Simulation summary

Q: What does r²SCAN give for a dilute Sn dopant in inverse Heusler Fe$_2$CoGa?
A: The Sn solution enthalpy is 0.77 eV, the heat of solution of tin at its solubility limit is 0.77 eV and the misfit volume of Sn is 7.1 Å^3.

Task: estimate the r²SCAN result for a dilute Sn dopant in Co$_6$Ge$_2$Si (#38).
Answer: Sn solution enthalpy 0.91 eV, heat of solution of tin at its solubility limit 0.91 eV and misfit volume of Sn 7.4 Å^3

Q: What does r²SCAN give for a dilute Sn solute in FeCo6 (C2/m)?
A: The Sn solution enthalpy is 1.05 eV, the heat of solution of tin at its solubility limit is 1.05 eV and the misfit volume of Sn is 8.5 Å^3.

Task: estimate the r²SCAN result for a dilute Sn solute in B20 NiSi (P213).
Answer: Sn solution enthalpy 1.57 eV, heat of solution of tin at its solubility limit 1.57 eV and misfit volume of Sn 10.3 Å^3

Task: estimate the r²SCAN result for a dilute Sn dopant in FeCo$_8$ (#139).
Answer: Sn solution enthalpy 0.74 eV, heat of solution of tin at its solubility limit 0.74 eV and misfit volume of Sn 7.8 Å^3

Q: What does r²SCAN give for a dilute Sn dopant in MgSi$_{23}$ (#223)?
A: The Sn solution enthalpy is 0.34 eV, the heat of solution of tin at its solubility limit is 0.51 eV and the misfit volume of Sn is 15.0 Å^3.

Q: What does r²SCAN give for a dilute Sn solute in Sc2Hf3N4 (P-3m1)?
A: The Sn solution enthalpy is 2.15 eV, the heat of solution of tin at its solubility limit is 3.10 eV and the misfit volume of Sn is 1.4 Å^3.

Task: estimate the r²SCAN result for a dilute Sn dopant in ScHfN$_2$ (#166).
Answer: Sn solution enthalpy 3.87 eV, heat of solution of tin at its solubility limit 3.87 eV and misfit volume of Sn 1.7 Å^3

Task: estimate the r²SCAN result for a dilute Sn solute in GaTi3N2 (P63/mmc).
Answer: Sn solution enthalpy -0.32 eV, heat of solution of tin at its solubility limit -0.13 eV and misfit volume of Sn 4.0 Å^3

Q: What does r²SCAN give for a dilute Sn dopant in ScZr$_3$N (#221)?
A: The Sn solution enthalpy is -1.42 eV, the heat of solution of tin at its solubility limit is 0.30 eV and the misfit volume of Sn is -2.3 Å^3.

Task: estimate the r²SCAN result for a dilute Sn dopant in WRu$_3$ (#194).
Answer: Sn solution enthalpy 0.18 eV, heat of solution of tin at its solubility limit 0.38 eV and misfit volume of Sn 5.9 Å^3

Q: What does r²SCAN give for a dilute Sn dopant in D03 Ta$_3$W (#225)?
A: The Sn solution enthalpy is -0.13 eV, the heat of solution of tin at its solubility limit is 0.57 eV and the misfit volume of Sn is 5.3 Å^3.